Calculated properties

| formula | space group | system | functional | remark | result |
|---|---|---|---|---|---|
| CdGeNa2O4 (1 0 0) surface | I-4 | 10.3 Å film | GGA-PBEsol | - | surface energy 0.84 J/m² |
| Sn4PtS8Se2 | Cm | sheet, 1 layer | r²SCAN+D3(BJ) | - | energy of formation -0.48 eV per atom |
| Ge2MgRu2 | I4/mmm | - | r²SCAN+SOC | doubtful: it includes the strain energy of another functional's geometry | energy of formation -0.25 eV per atom |
| PdRh2Se4 | Fd-3m | Ru(Rh), 25% Ru | WC | - | density of states within about 0.4 eV of the Fermi level 0.601 states/eV per atom |
| Ca2Pd | P-62m | - | r²SCAN | - | energy of formation -0.51 eV per atom |
| ScV2 (1 1 0) surface | I4/mmm | 9.0 Å film | r²SCAN | - | work function 4.00 eV |
| CoIr2Mo (1 0 0) surface | I4/mmm | 3.8 Å film | GGA-PBEsol | doubtful | spin polarisation near the Fermi level -7.49 % |
| HfCu4Zn4 | I4/mmm | (100) surface, 4.2 Å film | HSE06 | doubtful: it includes the strain energy of another functional's geometry | surface energy 1.42 J/m² |